Q: What does r2SCAN+rVV10 give for the reaction C3H9OSi* + H2 → C3H10OSi + H* at a full inhibitor layer of (dimethylamino)trimethylsilane (bound by SiMe3(NMe2) + H* → SiC3H9* + C2H7N; 2.8 per nm²) on model native oxide of Cu: Cu₂O(100), bridging OH coverage 5.6 per nm² (surface cell area 1.43 nm²)?
A: The H–O separation at the saddle point for the bond that forms is 1.55 angstrom, the H–Cu separation at the saddle point for the bond that forms is 1.54 angstrom, the interatomic H–H distance at the TS for a bond that breaks is 0.90 angstrom, the shorter of the two scissile oxygen–copper bond distances at the transition state is 1.83 angstrom, the longer of the two scissile O–Cu bond lengths in the TS geometry is 3.07 angstrom and the lower bound on the imaginary frequency of the transition state is 80 cm-1.

Task: estimate the r2SCAN+rVV10 result for the reaction MoO2Cl* + H2 → MoHOCl(OH)* on hydroxylated monoclinic ZrO2(-111), with 4.5 bridging OH per nm², carrying the product of O-H* + MoO2Cl2 → O-MoO2Cl* + HCl (surface cell area 1.33 nm²) (remark: the precursor's own reaction is doubtful).
Answer: H–O separation at the saddle point for the bond that forms 1.23 angstrom, Mo–H separation at the saddle point for the bond that forms 1.90 angstrom, interatomic H–H distance at the TS for a bond that breaks 1.02 angstrom and lower bound on the imaginary frequency of the transition state 1418 cm-1

Task: estimate the r2SCAN+rVV10 result for the reaction O-SiHCl2* + H2O + H2O → O-SiHCl(OH)* + HCl + H2O (co-reactant's ligand exchange; following O-H* + SiHCl3 → O-SiHCl2* + HCl; the grafted Si is bonded to one O of the surface) on α-cristobalite SiO2(101) with 4.9 single silanols per nm² (1.63 nm² cell).
Answer: TS distance between the H and O atoms that become bonded 1.47 angstrom, TS distance between the H and Cl atoms that become bonded 1.93 angstrom, TS distance between the Si and O atoms that become bonded 1.73 angstrom, TS bond length of the shorter of the two O–H bonds that are cleaved 1.01 angstrom, R(O-H) in the transition-state geometry, longer of the two bonds broken 1.05 angstrom and d(Si–Cl) at the TS (bond cleaved) 2.69 angstrom

Q: What does r2SCAN+rVV10 give for the reaction N-H* + Si(nPr)(OMe)3 → N-Si(nPr)(OMe)2* + MeOH (first ligand exchange) on NH₂/NH-terminated β-Si₃N₄(0001) (6.0 NH₂ nm⁻², 6.0 NH nm⁻²) (1.50 nm² supercell)?
A: The TS distance between the H and O atoms that become bonded is 1.37 angstrom, the TS distance between the Si and N atoms that become bonded is 1.82 angstrom, the d(N–H) at the TS (bond cleaved) is 1.15 angstrom, the d(Si–O) at the TS (bond cleaved) is 2.33 angstrom and the lower bound on the imaginary frequency of the transition state is 379 cm-1.

Q: What does r2SCAN+rVV10 give for the reaction C5HF6O2* + H2 → Hhfac + H* at a full inhibitor layer of hexafluoroacetylacetone (enol) (bound by Hhfac → C5HO2F6* + ½ H2; 2.7 per nm²) on bare Cu(111) (1.48 nm² cell)?
A: The H–O separation at the saddle point for the bond that forms is 1.23 angstrom, the interatomic H–H distance at the TS for a bond that breaks is 1.02 angstrom, the O-Cu interatomic distance at the TS geometry (min. of 4 bonds broken in the reaction) is 2.16 angstrom, the longest oxygen–copper distance in the transition state among the 4 such bonds broken in the reaction is 3.04 angstrom, the lower bound on the imaginary frequency of the transition state is 1068 cm-1 and the ZPE contribution to the energy of the transition state measured from the separated reactants is 0.07 eV.

Task: estimate the r2SCAN+rVV10 result for the reaction O-H* + Ru(acac)2(CO)2 → O-Ru(acac)(CO)2* + Hacac (Ru(acac)2(CO)2 = bis(acetylacetonato)dicarbonylruthenium) on amorphous WO₃ slab with a surface OH density of 4.1 per nm², modeling the native oxide on tungsten (surface cell area 1.46 nm²) (remark: one patch of a glass that a learned potential made; the saddle covers only part of the step).
Answer: H–O separation at the saddle point for the bond that forms 1.00 angstrom, Ru–O separation at the saddle point for the bond that forms 2.80 angstrom, dTS(O–H) of the bond cleaved in the reaction 2.44 angstrom, shorter of the two scissile ruthenium–oxygen bond distances at the transition state 2.10 angstrom, longer of the two scissile Ru–O bond lengths in the TS geometry 2.64 angstrom and lower bound on the imaginary frequency of the transition state 51 cm-1

Task: estimate the r2SCAN+rVV10 result for the reaction GeH4 → GeH3* + H* (with the H going to the surface's O) on amorphous Al₂O₃ with 7.2×10¹⁴ OH/cm² (surface cell area 1.11 nm²) (remark: one patch of a glass that a learned potential made; the slab has a lower form).
Answer: H–O separation at the saddle point for the bond that forms 1.15 angstrom, Ge–Al separation at the saddle point for the bond that forms 2.74 angstrom, dTS(Ge–H) of the bond cleaved in the reaction 1.97 angstrom and lower bound on the imaginary frequency of the transition state 569 cm-1

Q: What does r2SCAN+rVV10 give for the reaction OH* + EtOH → OEt* + H2O (EtOH = ethanol) on TiN(111) terminated by a full O overlayer where the next N plane would sit, with one H per three O (surface cell area 0.93 nm²)?
A: The H–O separation at the saddle point for the bond that forms is 1.15 angstrom, the Ti–O separation at the saddle point for the bond that forms is 2.03 angstrom, the dTS(O–H) of the bond cleaved in the reaction is 1.16 angstrom, the Ti-O interatomic distance at the TS geometry (min. of 3 bonds broken in the reaction) is 2.05 angstrom, the longest titanium–oxygen distance in the transition state among the 3 such bonds broken in the reaction is 3.34 angstrom and the lower bound on the imaginary frequency of the transition state is 124 cm-1.